Computed values

Within AM05, a neutral In vacancy (site 1 of 3) in InAlPSb [Pmm2] (24-atom cell) (remark: doubtful) is found to have a net spin moment of the cell of 0.098 μB and a largest spin moment on one atom of 0.012 μB.
Within AM05, Ag substituting for Ni (site 6 of 7) in Co6Ni7Cu [P3m1] (14.3% Ag) (remark: doubtful) is found to have a net spin moment of the cell of 13.48 μB.
Mg substituting for Li (site 1 of 2) in Li3IrO4 [P-1] (1 in 18) was studied in MS0, where its net spin moment of the cell equals 3.051 μB and its largest spin moment on one atom equals 1.063 μB.
Within r²SCAN, N_O (site 3 of 3) in CuTiO3 [No. 2] (substituted fraction x = 1/18) is found to have a net spin moment of the cell of 1 μB and a largest spin moment on one atom of 0.660 μB.
Er_Al in B1 AlN (12.5% Er substitution) was studied in MS0, where its net spin moment of the cell equals 3 μB and its largest spin moment on one atom equals 2.870 μB.
Hg_Al in AgCd2AlS4 [No. 121] (substituted fraction x = 1/4) was studied in vdW-DF2 (remark: doubtful: the moment doesn't fit the electron count, so bands are partly filled on this k-mesh), where its net spin moment of the cell equals 0.574 μB and its largest spin moment on one atom equals 0.055 μB.
Within r²SCAN+rVV10, neutral Ni_As in NiBiAsO5 [No. 2] (32-atom supercell) is found to have a net spin moment of the cell of 9 μB and a largest spin moment on one atom of 1.667 μB.
Within r²SCAN+rVV10, vanadium on the Sn site in Cd2SnO4 [No. 55] (substituted fraction x = 1/4) is found to have a net spin moment of the cell of 1 μB and a largest spin moment on one atom of 0.859 μB.